Simulation summary

Calculations on an O atom (neighbours Zn at 1.82 Å (which has 3 O), Zn at 2.00 Å (4 O), Zn at 2.06 Å (4 O), Zn at 2.16 Å (4 O); 2.46 Å from the defect) at an O vacancy (charge +2; the missing O was bonded to 4 Zn; nearest metals Zn at 2.1 Å, Zn at 2.3 Å, Zn at 2.3 Å, Zn at 2.4 Å and Zn at 2.9 Å) in amorphous gallium-zinc oxide (1:5 Ga:Zn) (broadening of 1 eV, energy axis shifted so the ZnO peak matches experiment) with LAK with a full core hole on r²SCAN geometries (remark: such values missed their lab check; a learned potential made the glass) yield an O K-edge XANES peak energy (peak 5 of 5) of 545.2 eV.
Calculations on a Si dangling bond (backed by two Si and one O) near the interface of HfO2 on Si(001) (0.4 Å into the Si from interface 1, the upper (001) face of Si against HfO2, total charge 0, reaction: Si• + H2O → Si-OH + H) with r²SCAN+rVV10 (remark: one path at one site in one model; the released atom ends up bonded, not free; HSE06 and r2SCAN have different tops; not checked against measurements) yield an activation barrier in the forward direction of 1.30 eV and a reverse activation energy of 1.62 eV.
Calculations on the solution-phase reaction [TaO(OH)4(H2O)]⁻ + C6H5NO2 ⇌ [TaO(C6H4NO2)(OH)3]⁻ + 2 H2O in water (ligand, in any protonation state: picolinate) with ωB97M-V/C-PCM//B3LYP-D4 with no outer waters (remark: not checked against measurements, and ωB97M-V/SMD's mean absolute error on binding constants is 9.3 log units) yield a log K at 25 °C of 11.8.
Calculations on an O atom (bonded to C, and to Ge of the surface; accepting an H bond from O) of intact adsorbed hexafluoroacetylacetone (enol) on bare Ge(100) slab with p(2×2) dimer buckling (adsorbed at a surface density of 0.78 × 10¹⁴ per cm²) with HSE06 ΔSCF on r²SCAN+rVV10 geometries (remark: not checked against measurements) yield a core-level O 1s binding-energy shift relative to O bonded to C in gaseous Hhfac of -2.44 eV.
With r²SCAN, we obtain for O_C in β-carborundum (spin state with total moment 0 μB for defect charge +2 and 1 μB for defect charge +1) (remark: such values missed their lab check) a relaxation energy in charge state +2, from the equilibrium geometry of charge state +1 of 0.11 eV, a Huang–Rhys S of the final charge state +2 after a vertical transition at the geometry of charge state +1 of 1.1, an effective vibrational quantum ħΩ at charge +2 along the generalized coordinate Q between charge states +2 and +1 of 81 meV, a relaxation energy in charge state +1, from the equilibrium geometry of charge state +2 of 0.11 eV, a Huang–Rhys S of the final charge state +1 after a vertical transition at the geometry of charge state +2 of 1.1 and an effective vibrational quantum ħΩ at charge +1 along the generalized coordinate Q between charge states +2 and +1 of 79 meV.
Calculations on a Ga atom (neighbours O at 1.82, 1.83 and 1.88 Å; H at 1.61 Å; nearest metal Zn at 2.91 Å; 1.61 Å from the defect) at an O vacancy holding two H (charge 0; as two H on metals; the missing O was bonded to 1 Ga and 3 Zn; nearest metals Ga at 1.6 Å, Zn at 2.1 Å, Zn at 2.2 Å, Zn at 2.7 Å and Zn at 3.4 Å) in amorphous In-Ga-Zn oxide (In:Ga:Zn = 1:3:6) with HSE06 ΔSCF on r²SCAN geometries (remark: not checked against measurements; a learned potential made the glass) yield a Ga 2p BE shift vs. mean Ga BE of the defect-free film of 0.08 eV.
With rev-vdW-DF2//r²SCAN+rVV10, we obtain for the etch step (*GeH)(*Si)2Si(OH) + HBr(g) → (*Si)2SiBr(OH) + *GeH2 (HBr breaking the Si-Ge dimer bond) on Si0.5Ge0.5(100) in which every dimer has its Si capped by OH and its Ge by H, on alternate sides of the row (initial Si coordination: O at 1.66, Si at 2.35, Si at 2.37, Ge at 2.47 Å, lateral cell area 1.22 nm²) (remark: not checked against measurements; one random arrangement of the alloy) an energy of the product relative to the separated reactants of -0.97 eV.
Calculations on the F_O–Zn_Sn center in cassiterite (stannic oxide) (charge 0, spin 1/2, about Cs symmetry, nucleus: Zn with 4 O at 1.97 to 2.08 Å, part of the defect, 2.3 Å from the atom with the most spin) with DD-PBE0 on HSE06 geometries (remark: the isotropic part lacks core polarization) yield an isotropic hyperfine coupling constant of ⁶⁷Zn of -4.58 MHz and an axial hyperfine parameter b(⁶⁷Zn) (where A∥ = a + 2b) of 0.19 MHz.